First-principles data

formula	symmetry	system	measured	functional	remark	result
triclinic RaSr$_{3}$Ca$_{4}$Co$_{4}$P$_{8}$O$_{32}$	P1	-	-	r2SCAN+U	-	highest magnetic moment on any atom 2.59 μ_B; magnetization 0.00 T; E(lowest non-FM order) − E(FM) -2 meV per magnetic atom
triclinic NbSc$_{15}$Bi$_{16}$O$_{48}$	P1	-	-	r2SCAN meta-GGA	-	bulk elastic modulus 85 GPa
InGeSe3	P-31m	interstitial Te	-	the study of a defect in DD-RSH-CAM (with r2SCAN+rVV10's lattice and size correction)	-	donor level below the CBM (DD-RSH-CAM) 0.56 eV; distance of the deepest charge transition level from the closer band edge, calculated with DD-RSH-CAM 0.61 eV
monoclinic aluminum tantalate (AlTaO$_{4}$)	P2/c	ion: H, by: interstitial, directions: 1	-	r2SCAN (on a learned potential's structures, which DFT didn't relax again where its forces were small, with any size correction from that potential's own relaxations)	-	lowest energy barrier for long-range migration of interstitial H 1.222 eV
tetragonal TiSrN$_{2}$	P4/nmm	-	-	r2SCANh	-	average volume per atom 14.4 A^3/atom
Gd3CoGe2	Pnma	-	-	r2SCAN meta-GGA	-	ρ 8.16 g cm⁻³; ΔE vs. competing phases 9 meV atom⁻¹; cohesive energy per atom 4.83 eV atom⁻¹; total DOS at the Fermi energy 0.40 per eV per atom
Bi2W2O9	Pbcn	(100) surface	-	r2SCAN meta-GGA	-	surface energy γ 0.91 J m-2
orthorhombic NbInBi$_{2}$O$_{7}$	Pmna	-	NbInBi2O7 (Fd-3m): band gap = 2.7 eV	HSE06 hybrid DFT	-	computed band gap 3.08 eV
ZrSiS	P4/nmm	(001) surface	-	GGA-PBEsol	-	surface energy γ 0.46 J m-2
Co2Rh3	R-3m	-	-	r2SCAN meta-GGA	-	formation energy from the elements 0.04 eV atom⁻¹
B2 GaIr	-	-	-	r2SCAN meta-GGA	-	ρ 15.69 g cm⁻³; ΔE vs. competing phases 11 meV atom⁻¹; cohesive energy per atom 5.41 eV atom⁻¹; total DOS at the Fermi energy 0.26 per eV per atom
rhombohedral TaHgTe$_{2}$	R-3m	-	-	r2SCAN+rVV10	-	formation energy from the elements -0.26 eV atom⁻¹
Zr4PtGa	P4/mcc	(102) surface	-	r2SCAN meta-GGA	-	work function 3.57 eV
Gd2Ti2O7	Fd-3m	(110) surface	-	RPBE	-	RPBE adsorption energy of O 2.51 eV
rhombohedral Cu$_{16}$Gd$_{15}$LaO$_{48}$	R32	-	-	HSE06 hybrid DFT	the magnetic order is undecided	net magnetic moment μ 0.09 μB/atom
orthorhombic Ni$_{3}$La$_{4}$Ge	Pmm2	-	-	r2SCAN meta-GGA	-	ρ 7.07 g cm⁻³; ΔE vs. competing phases 43 meV atom⁻¹; cohesive energy per atom 4.63 eV atom⁻¹; total DOS at the Fermi energy 0.77 per eV per atom